Computed values

Within r2SCAN+rVV10, the band of the bend of OH bonded to Si (mixed with the Si-O stretch of OH bonded to Si; 2 modes per cell) at the reacting site before the step O-SiMe3* + MgCp2 → O-Mg(C5H5)* + Si(C5H5)Me3 (earlier: SiMe3(NMe2) binds at O-H and loses NMe2 as HNMe2) on (101) surface of α-cristobalite SiO2 with 4.9 Q³ silanols/nm² (simulation cell of 1.6 nm²) (remark: such values missed their lab check in r2SCAN+rVV10) is found to have an intensity-weighted mean harmonic frequency of 900 cm⁻¹.